Computed values

Compound; Symmetry; Case; Method; Result
SiNb2N3; P-3m1; -2.4% biaxial strain in the (0001) plane; GGA-PBE; "lattice constant a 2.792 Å; lattice constant c 16.82 Å; density 7.486 g/cm³; mean distance to the nearest neighbour 2.050 Å; shortest distance from N to its first shell of neighbours 1.897 Å; longest distance from N to its first shell of neighbours 2.198 Å"
As2Nb; C2/m; +4.5% shear, axes [010] and [100]; GGA-PBEsol; density of states within about 0.2 eV of the Fermi level 0.101 states/eV per atom